When the initial uptake of MoO2Cl2 with no inhibitor on clean (110) surface of tungsten in comparison with amorphous HfO2 bearing 6.7 OH per square nanometer (p_precursor = 10 Pa) is calculated with transition-state theory on optB88-vdW//r²SCAN+rVV10 (no better than guessing on published processes) (remark: r2SCAN+rVV10 missed its lab check on sticking probabilities; first steps on ideal surfaces, not a film's selectivity; one patch of a glass that a learned potential made; this approach missed its lab check on selectivity; uptake on W(110) may be too high), the log10 of the uptake rate on W(110) over that on HfO2 (250 °C) is 0.0, the log10 of the uptake rate on W(110) over that on HfO2 (400 °C) is 0.0 and the log10 of the uptake rate on W(110) over that on HfO2 (550 °C) is 0.1.